According to r2SCAN+rVV10, FeZrSb(11-20) surface (space group No. 186) (film thickness 10.8 Å) has a near-Fermi-level density of states (DOS, window half-width ≈ 0.2 eV) of 0.522 states/eV per atom, a spin polarisation in the vicinity of the Fermi level of -2.08 % and a maximum local spin moment of 2.821 μB.

At the WC level, SnNi2Y2(100) surface (space group No. 127) (film thickness 7.3 Å) shows a near-Fermi-level density of states (DOS, window half-width ≈ 0.2 eV) of 0.730 states/eV per atom.

According to r²SCAN, the (100) surface of TaNi5 (space group C2/m) (15.2 Å film) has a near-Fermi-level density of states (DOS, window half-width ≈ 0.2 eV) of 0.875 states/eV per atom.

At the vdW-DF-cx level, Ru2LaP2(101) surface (space group No. 139) (film thickness 3.8 Å) shows a near-Fermi-level density of states (DOS, window half-width ≈ 0.2 eV) of 1.013 states/eV per atom.

At the r²SCAN level, SnCo3Ta2(10-10) surface (space group No. 194) (film thickness 8.6 Å) shows a near-Fermi-level density of states (DOS, window half-width ≈ 0.2 eV) of 1.183 states/eV per atom.

According to HSE, NiHfY(100) surface (space group No. 129) (film thickness 13.3 Å) has a near-Fermi-level density of states (DOS, window half-width ≈ 0.2 eV) of 0.757 states/eV per atom.

At the BEEF-vdW level, Al2Co3Ti(010) surface (space group No. 65) (film thickness 12.2 Å) shows a near-Fermi-level density of states (DOS, window half-width ≈ 0.2 eV) of 0.641 states/eV per atom, a spin polarisation in the vicinity of the Fermi level of 15.53 % and a maximum local spin moment of 0.275 μB.

According to r2SCAN+SOC, Au4Al (space group I4/m) has a near-Fermi-level density of states (DOS, window half-width ≈ 0.2 eV) of 0.284 states/eV per atom.